Calculated properties

[r2SCAN ΔSCF] α-quartz SiO2 in P3221, Ge on Si's site next to interstitial K, charge +1, atom: K with 9 O at 2.42 to 3.22 Å, 3 Si at 2.92 to 3.08 Å and 1 Ge at 3.07 Å, part of the defect (remark: such values missed their lab check, which had only other elements): K 2p core-level shift with respect to the potassium interstitial in the +1 charge state = -0.04 eV, initial-state contribution to the K 2p core-level shift relative to interstitial K in charge state +1 = -0.01 eV, final-state contribution to the K 2p core-level shift relative to interstitial K in charge state +1 = -0.03 eV